compound	case	theory	in-plane ⟨Y_2D⟩ [N/m]
gallium trichloride	sheet	BLYP+D3	28.67